DFT results

With r2SCAN, we obtain for rhombohedral Sc<sub>4</sub>MgAgGa<sub>2</sub> (R-3m) an average Bader volume of Sc of 13.0 Å^3, an average Bader volume of Mg of 9.7 Å^3, an average Bader volume of Ag of 27.6 Å^3 and an average Bader volume of Ga of 34.5 Å^3.